DFT results

| Formula | System | Method | d(Nb–O) [Å] | Shortest center-to-ligand Nb-C distance [Å] | Longest Nb(center)–C(ligand) distance [Å] | Narrowest C–Nb–C angle [°] | Maximum C–Nb–C valence angle [°] | C-Nb-O bond angle (min.) [°] |
|---|---|---|---|---|---|---|---|---|
| gaseous Nb(O)Et3⁻ | doublet, anion of: triethyloxoniobium | ωB97X-D3(BJ) | 1.735 | 2.218 | 2.258 | 100 | 112 | 104 |